| Crystal | Symmetry | System | Theory | Remark | Result |
|---|---|---|---|---|---|
| (110) cubic Hf<sub>2</sub>MnRh surface | Fm-3m | 4.5 Å slab | PBEsol+SOC | - | electronic DOS in a window of about ±0.2 eV centered on the Fermi energy 1.129 states/eV per atom; largest local spin magnetic moment μ<sub>spin</sub> 1.840 μB; largest single-atom μ<sub>orb</sub> (magnitude) 0.017 μB |
| (11-20) trigonal RhPd surface | P3m1 | 9.5 Å slab | GGA-PBEsol | - | electronic DOS in a window of about ±0.2 eV centered on the Fermi energy 1.788 states/eV per atom |
| tetragonal Ti<sub>5</sub>Ru<sub>4</sub>Cu | P4/m | - | HISS | - | electronic DOS in a window of about ±0.2 eV centered on the Fermi energy 0.451 states/eV per atom |
| (100) tetragonal NbSiSb surface | P4/nmm | 9.1 Å slab | LDA | - | electronic DOS in a window of about ±0.2 eV centered on the Fermi energy 0.568 states/eV per atom |
| tetragonal V<sub>4</sub>Cr<sub>5</sub> | I4/mmm | - | mBEEF | - | electronic DOS in a window of about ±0.2 eV centered on the Fermi energy 0.721 states/eV per atom |
| (11-20) hexagonal YbHgSn surface | P6<sub>3</sub>mc | 4.8 Å slab | HSE | doubtful: the cells may differ in a second way, such as a distortion that only some of them made, so their differences needn't come from the stated change | electronic DOS in a window of about ±0.2 eV centered on the Fermi energy 0.440 states/eV per atom |
| (100) tetragonal Ni<sub>4</sub>Cu<sub>3</sub>Zn surface | I4/mmm | 5.9 Å slab | r2SCAN+rVV10 | doubtful | electronic DOS in a window of about ±0.2 eV centered on the Fermi energy 1.387 states/eV per atom |
| (010) monoclinic SrCu<sub>2</sub>In<sub>5</sub> surface | C2/m | 7.8 Å slab | HSE | - | electronic DOS in a window of about ±0.2 eV centered on the Fermi energy 0.414 states/eV per atom |
| Y2ScTe2 | P4/mbm | (101) surface, 12.4 Å film | HSE12s | - | electronic DOS in a window of about ±0.2 eV centered on the Fermi energy 0.733 states/eV per atom |
| (11-20) rhombohedral Zr<sub>2</sub>WVC<sub>4</sub> surface | R3m | 7.9 Å slab | r²SCAN | - | electronic DOS in a window of about ±0.2 eV centered on the Fermi energy 0.364 states/eV per atom |
| Sr<sub>2</sub>BiF<sub>2</sub> | - | (101) slab, ~8 Å thick, indexed on the ordered crystal's axes | r²SCAN | - | electronic DOS in a window of about ±0.2 eV centered on the Fermi energy 0.242 states/eV per atom |
| V4Al5 | I4/mmm | (001) surface, 7.1 Å film | v2-sregTM | - | electronic DOS in a window of about ±0.2 eV centered on the Fermi energy 0.753 states/eV per atom |
| La2RhGa | P21/m | (010) surface, 7.8 Å film | GGA-PBEsol | - | electronic DOS in a window of about ±0.2 eV centered on the Fermi energy 0.955 states/eV per atom |
| (0001) hexagonal Mg<sub>4</sub>Zn<sub>3</sub> surface | P6<sub>3</sub>/m | 6.9 Å slab | r2SCAN+D3(BJ)-ATM | - | electronic DOS in a window of about ±0.2 eV centered on the Fermi energy 0.331 states/eV per atom |
| LuPb2 | I4/mmm | (100) surface, 9.6 Å film | r²SCAN | - | electronic DOS in a window of about ±0.2 eV centered on the Fermi energy 0.853 states/eV per atom |
| trigonal Au<sub>3</sub>Ag<sub>2</sub>In<sub>4</sub> | P3m1 | - | WC | doubtful | electronic DOS in a window of about ±0.2 eV centered on the Fermi energy 0.344 states/eV per atom |
| WAgCu | - | (100) film, about 11 Å thick | r²SCAN | - | electronic DOS in a window of about ±0.2 eV centered on the Fermi energy 0.590 states/eV per atom |
| LaY2In6 | P6/mmm | - | LDA | doubtful | electronic DOS in a window of about ±0.2 eV centered on the Fermi energy 0.449 states/eV per atom |
| Co3Cu4 | Imm2 | (110) surface, 10.1 Å film | BLYP | - | electronic DOS in a window of about ±0.2 eV centered on the Fermi energy 0.934 states/eV per atom; spin polarization P close to the Fermi level -66.37 %; largest local spin magnetic moment μ<sub>spin</sub> 1.653 μB |
| BaSrAl2 | Cmcm | (110) surface, 8.8 Å film | HSEsol | - | electronic DOS in a window of about ±0.2 eV centered on the Fermi energy 0.797 states/eV per atom |
| rhombohedral MgPt<sub>2</sub>Zn<sub>2</sub>Ga<sub>2</sub> | R-3m | - | r2SCAN+D3(BJ)-ATM | - | electronic DOS in a window of about ±0.2 eV centered on the Fermi energy 0.220 states/eV per atom |
| Ni3Al | Pmmn | (100) surface, 6.1 Å film | HSE | - | electronic DOS in a window of about ±0.2 eV centered on the Fermi energy 0.582 states/eV per atom |
| tetragonal MnPd<sub>4</sub>Al<sub>5</sub> | P4/mmm | - | r²SCAN | - | electronic DOS in a window of about ±0.2 eV centered on the Fermi energy 0.344 states/eV per atom; spin polarization P close to the Fermi level -13.14 %; largest local spin magnetic moment μ<sub>spin</sub> 3.442 μB |
| ScAlGe | C2/m | (100) surface, 12.3 Å film | r²SCAN | - | electronic DOS in a window of about ±0.2 eV centered on the Fermi energy 0.539 states/eV per atom |